First-principles data

| compound | symmetry | theory | refractive index in the long-wavelength limit | ion-clamped dielectric constant | real part of the complex refractive index at 589 nm | double refraction at long wavelengths | refractive-index anisotropy at 589 nm | Abbe number (νd) |
|---|---|---|---|---|---|---|---|---|
| C₁₂H₁₃N₇O₃ | P-1, #2 | r2SCAN+rVV10 shifted to the HSE06 gap | 1.77 | 3.14 | 1.82 | 0.419 | 0.463 | 21 |